Calculated properties

Q: What does transition-state theory on rev-vdW-DF2//r2SCAN+rVV10 (no better than guessing on published processes) give for the initial uptake of RuO4 after the inhibitor isopropanol (100 Pa; a layer with a one-molecule gap in each cell wherever it stays) on bare TiN(100) substrate compared with an amorphous Si3N4 substrate exposing 4.3 NH2 and 4.3 NH sites per nm² (at 10 Pa precursor) (remark: this method missed its lab check on sticking probabilities; first steps on ideal surfaces, not a film's selectivity; one patch of a glass that a learned potential made; the slab has a lower form; this approach missed its lab check on selectivity; uptake on Si3N4 is rough; uptake on TiN(100) is rough)?
A: The decades of uptake selectivity, TiN(100) over Si3N4, at 150 °C is 9.5 and the decades of uptake selectivity, TiN(100) over Si3N4, at 250 °C is 9.0.